Crystal  Case  Functional  Remark  Segregation energy relative to a substitutional site in bulk Al<sub>3</sub>Sc (negative = favorable segregation) [eV]
Cl substituting for Al at the Σ11 (113)[1-10] symmetric tilt grain boundary in L12 Al3Sc  substituting on the most compressed Al site, one solute atom per 1.11 nm²  r²SCAN  not checked against measurements  -0.42